- Li(100)/Nb₃Sn(100) junction, coincidence cell 4: r²SCAN+rVV10 work of separation 1.83 J m⁻², shortest nearest-neighbour distance across the interface 2.76 Å, Φ(Li) − Φ(Nb₃Sn) -1.19 eV
- Pm-3m LiTl(100) on P63/m Nb3Te4(10-10): r²SCAN+rVV10 work of separation 1.11 J m⁻², shortest nearest-neighbour distance across the interface 2.59 Å
- K₃Sb(0001)/TiO₂(101) [P4₂/mnm] junction: r²SCAN+rVV10 work of separation 0.550 J m⁻², shortest nearest-neighbour distance across the interface 2.57 Å, interface dipole Δ -2.30 eV
- Ag₃PS₄(100)/SrMg₂Bi₂(101̄1) junction: r²SCAN+rVV10 work of separation 0.709 J m⁻², shortest nearest-neighbour distance across the interface 2.56 Å, interface dipole Δ 0.487 eV
- NdZn(110)/Sr₃BiN(110) junction: r²SCAN+rVV10 (remark: this method failed a lab check: work of separation) work of separation 0.917 J m⁻²
- LaCuO₃(011̄2)/Cu(100) junction: r²SCAN+rVV10 work of separation 3.02 J m⁻², shortest nearest-neighbour distance across the interface 1.89 Å, Φ(LaCuO₃) − Φ(Cu) 1.64 eV
- NdOCl(001)/Ge(100) junction: r²SCAN+rVV10 work of separation 0.395 J m⁻², shortest nearest-neighbour distance across the interface 3.45 Å, interface dipole Δ 0.927 eV
- Pm-3m FeNi3(111) on Fm-3m Au(111): r²SCAN+rVV10 work of separation 3.13 J m⁻², shortest nearest-neighbour distance across the interface 2.50 Å, Φ(FeNi₃) − Φ(Au) -0.195 eV
- Al(110)/rhombohedral LaAlO₃(101̄4) junction: r²SCAN+rVV10 (remark: this method failed a lab check: work of separation) work of separation 1.73 J m⁻²
- Im-3m Li(100) on Fm-3m ThSe(100): r²SCAN+rVV10 work of separation 0.713 J m⁻², shortest nearest-neighbour distance across the interface 2.41 Å, Φ(Li) − Φ(ThSe) 0.335 eV
- MgCl₂(0001)/Te₂O₅(100) junction, coincidence cell 3: r²SCAN+rVV10 work of separation 0.142 J m⁻², shortest nearest-neighbour distance across the interface 2.95 Å, interface dipole Δ -0.0105 eV
- LaRh₂(100)/Li₂O(111) junction, coincidence cell 2: r²SCAN+rVV10 (remark: this method failed a lab check: work of separation) work of separation 0.945 J m⁻²
- La₂O₂Te(103)/NaBr(110) junction: r²SCAN+rVV10 work of separation 0.549 J m⁻², shortest nearest-neighbour distance across the interface 2.34 Å, interface dipole Δ 0.345 eV
- ScTaO₄(010)/hexagonal GaN(101̄0) junction: r²SCAN+rVV10 work of separation 2.04 J m⁻², shortest nearest-neighbour distance across the interface 1.95 Å, interface dipole Δ -0.762 eV
- PdSe(100)/Ge(111) junction: r²SCAN+rVV10 work of separation 1.78 J m⁻², shortest nearest-neighbour distance across the interface 2.42 Å, interface dipole Δ 0.548 eV
- P2/c ScNbO4(11-1) on P21/c SrNb2O6(011): r²SCAN+rVV10 work of separation 0.882 J m⁻², shortest nearest-neighbour distance across the interface 2.03 Å, interface dipole Δ 1.55 eV
- Co₂Si(100)/Ni₂Si(100) junction: r²SCAN+rVV10 work of separation 5.95 J m⁻², shortest nearest-neighbour distance across the interface 2.25 Å, Φ(Co₂Si) − Φ(Ni₂Si) -0.612 eV
- P6/mmm NdGa2(10-12) on Fd-3m LiGa(100), fit 3: r²SCAN+rVV10 work of separation 1.93 J m⁻², shortest nearest-neighbour distance across the interface 2.60 Å, Φ(NdGa₂) − Φ(LiGa) 0.396 eV
- NiSi(001)/Y₂MoO₆(110) junction: r²SCAN+rVV10 (remark: this method failed a lab check: work of separation) work of separation 1.02 J m⁻²
- Ir₂P(111)/GeSe(100) junction: r²SCAN+rVV10 (remark: this method failed a lab check: work of separation) work of separation 1.56 J m⁻²
- ZrSiSe(001)/Bi₄Ge₃O₁₂(100) junction, coincidence cell 2: r²SCAN+rVV10 (remark: this method failed a lab check: work of separation) work of separation 0.438 J m⁻²
- Pm-3m YPt3(100) on I4/m Hf5Te4(110): r²SCAN+rVV10 work of separation 2.63 J m⁻², shortest nearest-neighbour distance across the interface 2.55 Å, Φ(YPt₃) − Φ(Hf₅Te₄) 1.63 eV
- Na(110)/TmAu(110) junction: r²SCAN+rVV10 work of separation 1.01 J m⁻², shortest nearest-neighbour distance across the interface 2.91 Å, Φ(Na) − Φ(TmAu) -0.761 eV
- LaSe(100)/Ba₂PbO₄(001) junction: r²SCAN+rVV10 (remark: this method failed a lab check: work of separation) work of separation 2.39 J m⁻²